DFT results

DFT (PBE) run on hexagonal AuIn3 [P63/mmc] (remark: doubtful) finished: average DOS within approximately ±0.2 eV of the Fermi level = 0.436 states/eV per atom